C20H13Br2N (No. 2) | rVV10 (remark: doubtful) | CBM effective mass 4.14 m_e
Cu4Rh5 (No. 139) | N12 | density of states N(E) averaged over approximately EF ± 0.2 eV 1.605 states/eV per atom
RuVHf2 (No. 123) | r2SCAN meta-GGA (remark: not the ground state) | net spin moment 0.70 μB/atom
Y4HfZr3O14 (R-3m), +3% biaxial strain in the (0001) plane, other dimensions held | PBE0@PBE | calculated band gap 5.57 eV
Hf3AlN (Cmcm) | HISS | density of states N(E) averaged over approximately EF ± 0.2 eV 0.356 states/eV per atom
V2SSe3 (No. 31) | HSE06 hybrid DFT | highest spin magnetic moment among all atomic sites 1.446 μ_B
C6H2F4O2 (No. 14), +3% biaxial strain in the (010) plane, other dimensions held | PET-MAD-S 1.6+D3(BJ) (machine-learned potential) | E(ε) − E(0) 2.346 meV/atom | average in-plane normal stress (+ tensile, − compressive) 1.046 GPa
cubic In2Ge2O7, -1.5% biaxial strain in the (111) plane | HSE06 hybrid DFT | calculated band gap 3.33 eV [observed: unstrained In2Ge2O7 (C2/m): band gap 4.43 eV]